Formula	Space group	Case	Theory	Result
In3P2As	C2, monoclinic	(100) face, film 12.6 angstroms in thickness	HSE06 hybrid DFT	surface energy per unit area 0.63 J/m2
TiMo3S2Te6	P3m1	neutral Mo-on-Te antisite (site 4 of 6), 36-atom cell	HSE06 hybrid DFT	N(E) within ~0.4 eV of EF 0.263 states/eV per atom
Al2SiSe	I-42d, tetragonal	(110) face, film 4.0 angstroms in thickness	DFT-LDA	electron affinity χ 4.16 eV
MnCrF5	C2/c	Cd substituting for Cr, 16.7% Cd	r2SCAN meta-GGA	total magnetic moment per cell 44 μ_B; max. atomic spin moment ms 4.255 μ_B